Simulation summary

compound  symmetry  case  functional  remark  result
Al<sub>4</sub>AuGe<sub>2</sub>Sr  R-3m, rhombohedral  neutral missing strontium atom, pure-element reservoirs, 32-atom supercell  BLYP  doubtful: it includes the strain energy of another functional's geometry  defect formation energy 2.63 eV
AlB<sub>2</sub>GaP<sub>4</sub>  Cm, monoclinic  neutral missing boron atom (site 1 of 2), supercell of 32 atoms  r²SCAN  -  average displacement of first-nearest-neighbor atoms away from the defect site 0.034 Å; maximum host-atom displacement 0.135 Å
RhAuSn2  P-3m1  (10-10) surface, 10.8 Å film  vdW-DF3-opt2  -  N(E) within ~0.2 eV of E<sub>F</sub> 0.501 states/eV per atom
Au<sub>2</sub>Co<sub>3</sub>Cu<sub>2</sub>N<sub>2</sub>Ni  Fmmm, orthorhombic  -  TASK  -  net magnetization 0.52 μ_B/atom
Cd<sub>2</sub>SeTe  Cm, monoclinic  -  HSE  -  a-axis length 16.62 Å; lattice constant b 4.498 Å; lattice parameter c 7.769 Å; ρ 5.582 g/cc; mean NN distance 2.713 Å; angle between the a and c axes of the conventional cell 117.9 degrees
YNbO4  P2/c  (010) surface, 10.8 Å film  DFT-LDA  -  CBM depth below vacuum 4.03 eV
AlAsGaInP<sub>2</sub>  C2, monoclinic  -  SOGGA  doubtful  electron effective mass 0.34 m₀
As<sub>6</sub>LaY<sub>5</sub>  C2/m, monoclinic  (010) face, 18.5 Å thick  GGA-PBEsol  -  N(E) within ~0.2 eV of E<sub>F</sub> 0.233 states/eV per atom
Au<sub>3</sub>Ga<sub>6</sub>Sr<sub>2</sub>  P-62m, hexagonal  (10-10) face, 13.6 Å thick  HSE  -  work function φ 3.33 eV
KLaO<sub>6</sub>Ti<sub>2</sub>  C2/m, monoclinic  fluorine atom occupying an oxygen lattice site (4-fold site), substitution level 1/18  r²SCAN  -  energy of substitution 0.50 eV
NaPoSe2  I41/amd  (101) surface, 10.7 Å film  GGA-PBEsol  -  N(E) within ~0.2 eV of E<sub>F</sub> 0.173 states/eV per atom
ThCr2Si2-type Co<sub>2</sub>Si<sub>2</sub>Sr  I4/mmm, tetragonal  neutral missing cobalt atom, pure-element reservoirs, 25-atom supercell  PET-OMat-S (machine-learned potential)  -  defect formation energy 1.49 eV